{"compound": "GaAlB2N4", "space_group": "Cm", "system": "+1.5% uniaxial strain along [001]", "method": "DFT (PBEsol)", "energy relative to the unstrained cell [meV/atom]": 2.688, "uniaxial stress, positive in tension [GPa]": 7.119}